First-principles data

When a neutral vacancy on the nitrogen sublattice (next to 1 Al and 3 Ga) in trigonal Al3 As1 Ga1 N3 [P3m1, No. 156] (supercell size: 32 atoms, reference: pure elements) is calculated with PET-OMAD-S (machine-learned potential), the formation energy is 3.6 eV.
We ran DFT-r2SCAN on tetragonal Nb1 Pd1 Ta1 [P4/nmm, No. 129] and found that its density of states within about 0.4 eV of the Fermi level is 0.736 states/eV per atom.
When tetragonal Fe2 Mn1 Ni2 Pd1 [P4mm, No. 99] is calculated with MACE-MPA-0 (machine-learned potential), the formation energy is 0.0 eV per atom.
When the (11-20) surface of Sc4SnC2Se [P-6m2] (3.4 Å film) is calculated with DFT-r2SCAN, the work function is 3.4 eV.
We ran optB88-vdW on orthorhombic Rh5 Sr2 Zn5 [Pmmm, No. 47] and found that its density of states within about 0.4 eV of the Fermi level is 0.636 states/eV per atom.
We ran DFT-r2SCAN on a gallium dopant on a cadmium site (next to 4 Te) in orthorhombic ordered CdSe0.25Te0.75 [Amm2, No. 38] (12.5% Ga doping) and found that its lattice constant a is 4.564 Å, its lattice constant b is 9.111 Å, its lattice constant c is 12.89 Å, its mean distance from the doped site to its 4 nearest neighbours is 2.744 Å and its change in volume per atom is -0.351 %.
We ran optB88-vdW on the (110) surface of cubic As1 Cs2 F6 Rb1 [Fm-3m, No. 225] (13.3 Å thick film) and found that its ionization potential is 5.4 eV.
When a neutral S vacancy in La2OS2 [Ibam] (30-atom cell) is calculated with SCAN+rVV10 (remark: doubtful: the moment doesn't fit the electron count, so bands are partly filled on this k-mesh), the net spin moment of the cell is 1.099 μB and the largest spin moment on one atom is 0.060 μB.